Computed values

LDA run on monoclinic Y6ScAlN8 in C2/m, no. 12, substitutional C on the N site (site 3 of 4), with 12.5% carbon finished: calculated energy gap between occupied and unoccupied states = 0.000 eV
r2SCAN run on trigonal GeSi3 in P3m1, no. 156, substitutional P on the Si site (site 8 of 12), 1 in every 48 substituted (remark: doubtful: the moment doesn't fit the electron count, so bands are partly filled on this k-mesh) finished: calculated energy gap between occupied and unoccupied states = 0.000 eV
WC run on rhombohedral TiVO3 in R3c, no. 161 (remark: not the ground state) finished: calculated energy gap between occupied and unoccupied states = 0.000 eV
PBEsol run on RbSn2AsBr2 in P-6m2, neutral Sn interstitial, 24-atom cell finished: calculated energy gap between occupied and unoccupied states = 0.000 eV
PBEsol run on monoclinic Ga3AlN2P2 in Cm, no. 8, substitutional O on the N site (next to 4 Ga), 1 in every 8 substituted finished: calculated energy gap between occupied and unoccupied states = 0.000 eV
PBE+D3(BJ) run on Mo2S2SeTe in P3m1, As substituting for Se, 1 in 4 (remark: doubtful: the moment doesn't fit the electron count, so bands are partly filled on this k-mesh) finished: calculated energy gap between occupied and unoccupied states = 0.000 eV
HSE06 run on Mo2STe3 in P3m1, neutral S interstitial, 24-atom cell finished: calculated energy gap between occupied and unoccupied states = 0.071 eV, total spin moment ms of the cell = 0.000 μB, largest on-site spin moment = 0.000 μB
PBEsol run on tetragonal RuAl2 in I4/mmm, no. 139, substitutional Mn on the Ru site, 1 in every 9 substituted finished: calculated energy gap between occupied and unoccupied states = 0.000 eV
HSE06@PBE run on monoclinic MgZn3O4 in Cm, no. 8, substitutional N on the O site (site 1 of 4), biaxial ε∥ = -2.4% on (11-20), doping level 1/16 finished: calculated energy gap between occupied and unoccupied states = 1.292 eV, total spin moment ms of the cell = 0.999 μB, largest on-site spin moment = 0.226 μB
vdW-DF-cx run on orthorhombic InAs (indium arsenide) in Imm2, no. 44, substitutional Bi on the As site, biaxial ε∥ = +3% on (110), doping level 1/16 finished: calculated energy gap between occupied and unoccupied states = 0.000 eV
RPBE run on HfTe5 (hafnium pentatelluride), substitutional S on the Te site (next to 2 Hf and 1 Te) in a sheet, with 10% sulfur finished: calculated energy gap between occupied and unoccupied states = 0.000 eV
PBE+D3(BJ) run on hexagonal WMoS2Se2 in P-6m2, no. 187, neutral F interstitial, supercell size: 24 atoms finished: calculated energy gap between occupied and unoccupied states = 0.000 eV
PBE run on trigonal SnSi2 in P3m1, no. 156, neutral Si-site vacancy (next to 1 Si and 3 Sn), supercell size: 24 atoms finished: calculated energy gap between occupied and unoccupied states = 0.000 eV
LDA run on trigonal SnPtS2Se2 in P3m1, no. 156, substitutional Bi on the Se site (site 1 of 2), 1 in every 8 substituted finished: calculated energy gap between occupied and unoccupied states = 0.000 eV
r2SCAN run on trigonal Ge5Si3 in P3m1, no. 156, neutral Ge-site vacancy (site 4 of 5), supercell size: 32 atoms finished: calculated energy gap between occupied and unoccupied states = 0.000 eV
PBEsol run on Sc2Ni2SnTe in R3m, neutral H interstitial, 24-atom cell finished: calculated energy gap between occupied and unoccupied states = 0.000 eV
PBEsol run on ZrTe5 (zirconium pentatelluride), neutral Zr-site vacancy in a sheet, supercell size: 36 atoms finished: calculated energy gap between occupied and unoccupied states = 0.000 eV
PBE0 run on tetragonal Ba2ZrTiO6 in P4mm, no. 99, substitutional N on the O site (next to 1 Ti and 1 Zr), with 16.7% nitrogen finished: calculated energy gap between occupied and unoccupied states = 1.917 eV, total spin moment ms of the cell = 1 μB, largest on-site spin moment = 0.640 μB
HSE06 run on A-lanthanum oxide, substitutional Ce on the La site, 1 in every 12 substituted finished: calculated energy gap between occupied and unoccupied states = 2.769 eV, total spin moment ms of the cell = 1 μB, largest on-site spin moment = 0.967 μB
WC run on LaAlSi in I41md finished: calculated energy gap between occupied and unoccupied states = 0.000 eV
HSEsol run on tetragonal In4N2PAs in I-42m, no. 121, neutral As-on-P antisite defect, supercell size: 32 atoms finished: calculated energy gap between occupied and unoccupied states = 0.000 eV
LDA run on α2-trititanium aluminide, neutral H interstitial, supercell size: 24 atoms finished: calculated energy gap between occupied and unoccupied states = 0.000 eV
GFN1-xTB (tight binding) run on trigonal Ge7Si5 in P3m1, no. 156, substitutional As on the Ge site (site 6 of 7), with 14.3% arsenic finished: calculated energy gap between occupied and unoccupied states = 0.000 eV
HSE06 run on tetragonal K4IrO4 in I4/m, no. 87 finished: calculated energy gap between occupied and unoccupied states = 2.288 eV, largest on-site spin moment = 1.242 μB
PBE run on B20 cobalt monogermanide in P213, no. 198, substitutional Cu on the Co site, with 6.25% copper finished: calculated energy gap between occupied and unoccupied states = 0.000 eV
PBE run on monoclinic CaZn2P2 in C2/m, no. 12, substitutional Si on the P site, doped with 25% silicon and biaxially strained by +1.5% in the (11-20) plane finished: calculated energy gap between occupied and unoccupied states = 0.000 eV
PBE run on tetragonal CdZnIn4O8 in I-4m2, no. 119, substitutional N on the O site (next to 3 In and 1 Zn), 1 in every 16 substituted finished: calculated energy gap between occupied and unoccupied states = 0.000 eV
LDA run on trigonal Bi5SbSe3Te3 in P3m1, no. 156 finished: calculated energy gap between occupied and unoccupied states = 0.133 eV
BLYP+D3 run on In2GaP3 in P3m1, Pb substituting for In (site 2 of 2), 1 in 8 finished: calculated energy gap between occupied and unoccupied states = 0.000 eV
PBEsol run on orthorhombic KMgP in Cmme, no. 67, neutral Cu interstitial, -4.5% biaxial epitaxial strain on (110) (ordered-phase indexing), 24-atom simulation cell finished: calculated energy gap between occupied and unoccupied states = 0.000 eV
PBEsol run on monoclinic Hg4ZnTe5 in Cm, no. 8 finished: calculated energy gap between occupied and unoccupied states = 0.000 eV
PBE0@PBE run on cubic KBiF6 (potassium hexafluorobismuthate) in Ia-3, no. 206 finished: calculated energy gap between occupied and unoccupied states = 5.779 eV